Computed values

compound	theory	remark	result
Al0.5In0.5P/In0.125Al0.875As0.6875P0.3125 interface, strained to GaAs (001)	HSE06 + SOC	-	conduction band discontinuity ΔEc (positive if higher in In0.125Al0.875As0.6875P0.3125) -0.038 eV; valence band discontinuity ΔEv (positive if higher in Al0.5In0.5P) -0.174 eV; calculated Eg(In0.5Al0.5P) 2.199 eV; calculated Eg(In0.125Al0.875As0.6875P0.3125) 1.988 eV
Zr5Si3 in contact with BeTe(001)	r²SCAN with HSE06 band edges	this method failed a lab check: a barrier's change between two contacts on one III–V crystal; this method failed a lab check: a barrier's change between two nitrides or other such compounds on Si or Ge	n-type SBH 1.43 eV; p-type SBH 0.98 eV
rhombohedral RbTbS2(10-14)/monoclinic Ta2O5(100) interface	r²SCAN+rVV10 with HSE06 band edges	4f levels left out	valence band discontinuity ΔEv (positive if higher in RbTbS2) 2.74 eV; conduction band discontinuity ΔEc (positive if higher in RbTbS2) 1.17 eV
cubic InP(110) deposited on cubic AlSb(110)	r²SCAN+rVV10	-	work of separation per unit interface area 1.65 J m⁻²; smallest atom-to-atom distance between the two slabs 2.37 angstrom; interface dipole -0.02 eV
cubic Cu(111) deposited on orthorhombic Ca3VN3(010)	r²SCAN+rVV10	-	shortest nearest-neighbour distance across the interface 2.08 angstrom; interface dipole 2.83 eV
NiSi2 in contact with Si(110), with interfacial In	r2SCAN	-	interfacial energy per unit area (γ_int) 0.94 J m⁻²
tetragonal TiGa3(112) deposited on SiC(110) (F-43m)	r²SCAN+rVV10	this method failed a lab check: work of separation	work of separation per unit area 2.55 J m⁻²
monolayer WSeTe stacked on monolayer WSi2N4	r²SCAN+rVV10 with HSE06 band edges	this method failed a lab check: barrier for holes	valence band discontinuity ΔEv (positive if higher in WSi2N4) -1.095 eV